m-HfO<sub>2</sub>, Sn replacing Hf, charge -1, spin 1/2, about C1 symmetry, nucleus: O with 2 Hf at 2.01 to 2.10 Å and 1 Sn at 2.06 Å, 2.06 Å from the atom with the most spin; r2SCAN on HSE06 geometries (remark: this charge is never the stable one; in a test radical the isotropic part was over 25% off the all-electron value); isotropic hyperfine interaction with the oxygen-17 nucleus -62.8 MHz; oxygen-17 anisotropic hyperfine constant b, defined by A∥ = a + 2b -9.26 MHz
gas-phase electron-impact dissociative ionization Ir(O<sub>2</sub>CH)<sub>3</sub> + e⁻ → O<sub>2</sub>CH⁺ (rearranged) + Ir(O<sub>2</sub>CH)<sub>2</sub> + 2e⁻; ωB97M-V//ωB97X-D3(BJ) (remark: not checked against measurements); reaction threshold energy from thermochemistry at 0 K 10.86 eV
amorphous ternary oxide containing indium and zinc in a mole ratio of 1 to 3, Zn atom (neighbours O at 1.94, 1.96 and 2.10 Å; H at 1.57 Å; nearest metal Zn at 2.82 Å; 1.57 Å from the defect) at an O vacancy holding one H (charge -1; as H on metal; the missing O was bonded to 1 In and 3 Zn; nearest metals In at 1.4 Å, Zn at 1.8 Å, Zn at 2.1 Å, Zn at 2.7 Å and Zn at 3.3 Å); DFT-r2SCAN (remark: not checked against measurements; a learned potential made the glass; it may ionize in a larger cell; metals trap two of the electrons, and in HSE06 such forms are almost never as stable as charge +1; without the cell's charged background, about 0.2 eV higher per unit of positive charge; with the core hole its sign may differ); initial-state ΔBE(Zn 1s) vs. the Zn mean in the defect-free film 0.37 eV; change in the atom's initial-state Zn 1s binding energy on introducing the defect 0.27 eV
beta-Si3N4 in P63/m, B on Si's site, charge 0, spin 1/2, about Cs symmetry, nucleus: Si with 4 N at 1.72 to 1.81 Å, 1.81 Å from the atom with the most spin, mean of 2 alike; DD-PBE0 on HSE06 geometries (remark: the isotropic part lacks core polarization); isotropic hyperfine constant a(²⁹Si) 27.1 MHz; A<sub>dip</sub>(²⁹Si) (A∥ = A<sub>iso</sub> + 2A_dip) 0.28 MHz
H<sub>2</sub> interstitial in amorphous InGaZnO<sub>4</sub> with a low mass density of 4.75 g cm⁻³, mean over sites beside voids; HISS (remark: a learned potential made the glass; not checked against measurements); lowest single-hop barrier for H<sub>2</sub> dissociation into a metal-bound H and a hydroxyl in charge state 0 0.43 eV
the reactant complex of the gas-phase abstraction Rh(MeCp)(chd) + H → Rh(cyclo[C(CH2)CHCHCHCH])(chd) + H2, doublet; chd: 1,3-cyclohexadiene; PBE0-D3(BJ)//ωB97X-D3(BJ) (remark: not checked against measurements); H − H(separated reactants) at 298 K -105.9 kJ mol⁻¹
bare NiAl(110), I atom (bonded to Si, and to Ni of the surface) of intact adsorbed SiI4, coverage 1.08 per nm²; r2SCAN ΔSCF on r2SCAN+rVV10 geometries (remark: its lab check passed, but had no case like this; at best metastable, as a reacted form is lower); I 3d5/2 core-level binding energy relative to E<sub>F</sub> (calibrated against one experimental peak) 620.20 eV
single Al atom inserted into an amorphous SiCN:H network with 39 at.% H, charge 0, mean over cells' lowest sites; DFT-r2SCAN (remark: the glass is a bond-switching model; charge or spin leaves the guest in some cells); Bader charge of Al 2.15 e; net magnetic moment (spin) 1 μ_B
4H-SiC, interstitial B, 4H polytype, charge 0, spin 1/2, about Cs symmetry, nucleus: C with 4 Si at 1.88 to 1.91 Å, 2.99 Å from the atom with the most spin; r2SCAN on HSE06 geometries (remark: this charge is never the stable one; in a test radical the isotropic part was over 25% off the all-electron value); ¹³C Fermi contact term a 12.0 MHz; b(¹³C) (where A∥ = a + 2b) 0.99 MHz
amorphous In-Ga oxide (In:Ga = 3:1), O atom (bonded to 3 In; 3.27 Å from the defect) at interstitial H (charge -1; as a hydroxyl; nearest metals In at 2.7 Å, In at 2.7 Å, In at 2.7 Å, Ga at 2.8 Å and In at 3.2 Å); DFT-r2SCAN (remark: not checked against measurements; a learned potential made the glass; metals trap two of the electrons, and in HSE06 such forms are almost never as stable as charge +1; includes a lasting rearrangement of the glass; without the cell's charged background, about 0.2 eV higher per unit of positive charge; with the core hole its sign may differ); initial-state ΔBE(O 1s) vs. the O mean in the defect-free film -0.03 eV; change in the atom's initial-state O 1s binding energy on introducing the defect 0.26 eV
interstitial molecular O<sub>2</sub> in amorphous indium gallium oxide (In:Ga = 1:2), at a site beside a void where it rests at charge 0 as a triplet O2 molecule, with O bonded to no metal, and O bonded to no metal, Fermi level at the conduction band minimum, against O2 gas; DD-PBE0 (remark: a learned potential made the glass; not checked against measurements, and a related check on crystals missed; without dispersion; one site in one model); formation energy of the defect in the 0 charge state 1.17 eV; formation energy of the defect in the -1 charge state 0.23 eV
gas-phase reaction SbH2(SiH3) → SbH2 + SiH3; CCSD(T)//PBE0-D3(BJ); bond-breaking enthalpy at 298 K 240.7 kJ mol⁻¹
(101)-oriented α-cristobalite SiO<sub>2</sub> with surface concentrations of 2.4 × 10¹⁴ OSi(CH3)3/cm² and 2.4 × 10¹⁴ OH/cm², Cl atom (bonded to C of the surface; accepting an H bond from O) of reacted ClF3 (split into CH3Cl (with CH3 from the slab, with no bond to the surface), CH3F (with CH3 from the slab, with no bond to the surface) and 2 × F (on Si)), coverage 0.61 per nm²; r2SCAN+rVV10 (remark: one of several forms of this termination; other products may be lower); interatomic distance of the Cl-C bond (adsorbate to substrate) 1.79 Å; d(H···A) of the H-bond accepted from O 2.46 Å; Δz above the uppermost heavy atom of the adsorbate-free surface -1.2 Å
gaseous ReOCl3, name: trichlorooxorhenium; r2SCAN-D4//ωB97X-D3(BJ) (remark: not checked against measurements); vertical ionization energy 8.75 eV; adiabatic ionization energy 8.60 eV; E(neutral) − E(anion) with both at the neutral equilibrium geometry 2.09 eV; adiabatic electron affinity (EA_a) 2.36 eV; vertical photodetachment energy of the anion 2.65 eV
Ge (Fd-3m) with Ga on 0.463% of the Ge sites (2.0×10²⁰ cm⁻³), periodic array of neutral dopants, at the undoped r2SCAN lattice, no spin-orbit coupling, conduction band edge taken at L; LAK on r2SCAN geometries (remark: not checked against measurements); band velocity renormalization v/v<sub>undoped</sub> at the Fermi surface (corrected for Brillouin-zone folding) 1; unfolded-band spectral weight at k<sub>F</sub> 97 %; Ga contribution to the band at the Fermi level 1.1 %; projected weight of the undoped band on the atom to be replaced, at the Fermi surface 0.5 %
CH<sub>3</sub>NH<sub>2</sub>* → CH<sub>3</sub>* + NH<sub>2</sub>* step on the Si-terminated PtSi(011) surface, indexed with b < a < c; r2SCAN+rVV10//rev-vdW-DF2 (remark: the same calculation in rev-vdW-DF2 missed its lab check); intrinsic activation energy of the surface step, from the adsorbed reactant 1.81 eV; transition-state energy relative to the gas-phase reactant 0.05 eV
Cu(C<sub>3</sub>H<sub>2</sub>O<sub>4</sub>)(OH)²⁻ ion in water solution, T-shaped, singlet, ligand bound by 2 carboxyl O; ligand, in any protonation state: malonate; B3LYP-D4/C-PCM with no outer waters; O–H bond length for the most positively charged H 0.967 Å; E<sub>ZPE</sub> 171.5 kJ mol⁻¹; coordination number of the Cu center 3
alpha-Al, substitutional Cd impurity; DFT-r2SCAN (remark: the same calculation in PBEsol missed its lab check); elastic dipole P, with P<sub>ij</sub> = P δ<sub>ij</sub> (positive for expansion of the host) 4.0 eV
gaseous ScCl3(OH2), name: aquatrichloroscandium; binary-encounter-Bethe (BEB) theory on Hartree-Fock orbitals with an ωB97M-V threshold (remark: not checked against measurements; Hartree-Fock's electronic state may differ from DFT's); σ<sub>ion</sub> (total, electron impact, 12 eV) 0.108 Å²; σ<sub>ion</sub> (total, electron impact, 15 eV) 1.96 Å²; σ<sub>ion</sub> (total, electron impact, 20 eV) 5.53 Å²; σ<sub>ion</sub> (total, electron impact, 30 eV) 10.1 Å²; σ<sub>ion</sub> (total, electron impact, 50 eV) 13.8 Å²; σ<sub>ion</sub> (total, electron impact, 70 eV) 14.5 Å²
Ni_ad on free-standing ML phosphorene; r2SCAN+rVV10 (remark: such values missed their lab check); (1+/0) thermodynamic transition level above the valence band edge -0.29 eV; (1+/0) thermodynamic transition level below the conduction band edge 1.33 eV; ε(+1/0) vs. vacuum -5.49 eV
Ni-terminated δ-Ni<sub>2</sub>Si(100) with Cu substituted for one Si atom 0.6 Å below the surface, axes b < a < c; rev-vdW-DF2; height h of Cu above the top atoms of the bare surface -1.01 Å; displacement Δr of Cu from its nominal lattice site 0.41 Å; r(Cu–nearest Ni) 2.33 Å; Bader charge on Cu -0.01 e; max. host atom displacement 0.11 Å
the gas-phase dissociation WOCl4⁺ → WOCl3 + Cl⁺; ωB97M-V//ωB97X-D3(BJ) (remark: not checked against measurements); ΔE of dissociation at 0 K 5.35 eV
CH<sub>3</sub>NH on Si-terminated CoSi<sub>2</sub>(111); optB88-vdW//rev-vdW-DF2 (remark: the same calculation in rev-vdW-DF2 missed its lab check); energy of formation from CH<sub>4</sub>(g), NH<sub>3</sub>(g) and H<sub>2</sub>(g) -0.03 eV
wurtzite GaN, Nb replacing Ga, net spin 1 μB at charge +1 and 2 μB at charge 0; DFT-HSE06 (remark: from an extrapolated curve; such barriers missed their lab check, and real ones can be far lower); classical barrier to hole trapping by the defect in charge state 0, from configuration-coordinate curves 2.14 eV
dissociation of adsorbed ZnF<sub>2</sub> into adsorbed ZnF and F on Rh(111); harmonic transition-state theory on rev-vdW-DF2 (remark: this method missed its lab check on barriers); lg(k<sub>fwd</sub>/s⁻¹) at 200 °C 11.3; lg(k<sub>fwd</sub>/s⁻¹) at 300 °C 11.6; lg(k<sub>fwd</sub>/s⁻¹) at 400 °C 11.8; log10(k<sub>rev</sub>/s⁻¹) at 300 °C, per site at unit coverages 11.1; log10 of the reactive sticking coefficient at 300 °C 0.0
rutile TiO<sub>2</sub>, interstitial P; DD-RSH-CAM (remark: a lower state may be missing; an unsure finite-size correction; this method missed its lab check); (5+/4+) thermodynamic transition level above the valence band edge 3.80 eV; (5+/4+) thermodynamic transition level below the conduction band edge 0.28 eV
amorphous phase of In-Ga-Zn-O with 1:1:4 cation stoichiometry, O atom (bonded to 2 In and 1 Ga; 3.54 Å from the defect) at interstitial H (charge -1; as a hydroxyl; nearest metals In at 2.4 Å, Zn at 2.5 Å, In at 2.6 Å, Zn at 2.6 Å and Ga at 3.5 Å); HSE06 on r2SCAN geometries (remark: such values missed their lab check; a learned potential made the glass; it may ionize in a larger cell; metals trap two of the electrons, and in HSE06 such forms are almost never as stable as charge +1); ¹⁷O quadrupolar coupling constant C_Q 4.54 MHz
layered hexagonal (held flat) AlN with Mg on 16.7% of the cation sites and Ta on 8.33% of the cation sites, clamped to the wurtzite phase's (0001) plane at -2% biaxial strain, one quasi-random Al36Mg8Ta4N48 cell; DFT (LDA) (remark: not checked against measurements); energy difference from the wurtzite film, E − E<sub>film</sub>(wurtzite) 444.2 meV per formula unit
one Mo atom on a free-standing 1H-WSe<sub>2</sub> sheet with an O impurity on one Se site of the upper surface; rev-vdW-DF2 on r2SCAN+rVV10 geometries (remark: not checked against measurements; assumes that the spin changes freely); E<sub>b</sub>(top→bottom) through the sheet, referenced to the landing site 0.31 eV; E<sub>b</sub>(bottom→top) through the sheet, referenced to the landing site 0.17 eV
a-Ta<sub>2</sub>O<sub>5</sub> (4.7 OH/nm²), reaction O-H* + Hf(NO3)4 → O-Hf(NO3)3* + HNO3, 1.27 nm² cell; optB88-vdW//r2SCAN+rVV10 (remark: r2SCAN+rVV10 missed its lab check on barriers; one patch of a glass that a learned potential made; the saddle may be that of another motion; the slab has a lower form); activation barrier from the adsorbed state 1.24 eV; TS energy relative to separated reactants -1.19 eV
H<sub>2</sub>O<sub>2</sub>-mediated Hf–O bond scission in the HfO<sub>2</sub> model cluster Hf(OH)<sub>2</sub>F-OHf(OH)<sub>3</sub> in water without cleavage of the etchant's O–O bond, 3 further explicit waters, etchant at 1 mol/L, a path on which the metal first binds the new group; PBE0-D3(BJ)/SMD//B3LYP-D4 (remark: this method missed its lab check; includes the metal's uptake of water; the metal may hold too few waters; forms with a further bridge, which can be much lower, were left out); free energy of TS5 (Hf-O bond breaking) at 25 °C with respect to the separated reactants -48.8 kJ mol⁻¹; ΔG(separated reactants → product complex) at 25 °C -57.4 kJ mol⁻¹
Al- and F-doped o-ZrO<sub>2</sub> (Pca2₁), Al on 6.25% of cation sites and F on 3.12% of anion sites, stress-free, one quasi-random Zr30Al2O62F2 cell; DFT-r2SCAN (remark: not checked against measurements); a-axis lattice constant 5.299 Å; b-axis length 5.053 Å; c-axis lattice parameter 5.085 Å